## Li3RuO4 in P2/c
DFT-r2SCAN results
ΔEf: -1.81 eV/atom

## TlNbOBr4 in C2
r2SCAN+rVV10 results
ΔEf: -1.42 eV/atom

## LiVO2 in C2/m
r2SCAN+U results
ΔEf: -2.48 eV/atom

## BaCuP2O7 in P-1
DFT-r2SCAN results
ΔEf: -2.44 eV/atom

## Sc2InS in R-3m
DFT-r2SCAN results
ΔEf: -1.32 eV/atom

## Sr3CaMn2O8 in P4mm
r2SCAN+U results
ΔEf: -2.74 eV/atom

## ZrNi2P2 in I4/mmm
DFT-r2SCAN results
ΔEf: -0.91 eV/atom

## Ca4SmO(BO3)3 (samarium calcium oxoborate) in Cm
DFT-r2SCAN results
ΔEf: -3.22 eV/atom

## MgIrO4 in Pnc2
DFT-r2SCAN results
ΔEf: -1.46 eV/atom

## NaReO4 in I41/a
DFT-r2SCAN results
ΔEf: -1.98 eV/atom
observed: formation enthalpy -1042 kJ/mol (298.15 K)

## Tm2Cu(SO4)2(TeO3)2 in P-1
DFT-r2SCAN results
ΔEf: -2.00 eV/atom

## Ti3O5 (trititanium pentaoxide) in C2/m
r2SCAN+U results
ΔEf: -3.20 eV/atom
observed: formation enthalpy -2461 kJ/mol (monoclinic, 298 K)

## CrSbF4 in Pmn2_1
r2SCAN+U results
ΔEf: -2.29 eV/atom

## ScTiO3 in R-3
r2SCAN+U results
ΔEf: -3.51 eV/atom

## Sc3As2Te in P63/mmc
DFT-r2SCAN results
ΔEf: -1.58 eV/atom

## Nb2V2C3 in C2/m
DFT-r2SCAN results
ΔEf: -0.66 eV/atom